Simulation summary

r2SCAN+rVV10 gives a sheet of GeBiSbTe4 [C2/m] (1 layer) a calculated band gap of 0.9 eV. Measurements on bulk GeBiSbTe4 (trigonal, R-3m) find a band gap of 0.2 eV.
HSE06 gives W<sub>5</sub>Mo [P4/mmm, #123] a calculated band gap of 0.0 eV.
PBEsol gives ScV<sub>2</sub>B<sub>6</sub> [P6/mmm, #191] a calculated band gap of 0.0 eV.
HSE06 gives Sc<sub>4</sub>P<sub>3</sub>Se [Pm-3m, #221] a calculated band gap of 0.0 eV.
HSE06 gives the (100) face of TiVW [P4/nmm, #129] (d<sub>slab</sub> = 9.3 Å) a calculated band gap of 0.0 eV.
HSE06 predicts that the (010) face of Ba<sub>2</sub>ZnSn [P2<sub>1</sub>/m, #11] (d<sub>slab</sub> = 14.4 Å) (remark: doubtful: the gap is so narrow that the bands may be crossed or inverted) has a calculated band gap of 0.1 eV.
HSE03 predicts that HfMn<sub>5</sub>O<sub>6</sub> [P-6, #174] (remark: not the ground state) has a calculated band gap of 0.0 eV.
HSE06 gives the (010) face of Pb<sub>4</sub>SSe<sub>3</sub> [C2/m, #12] (d<sub>slab</sub> = 6.4 Å) a calculated band gap of 0.5 eV.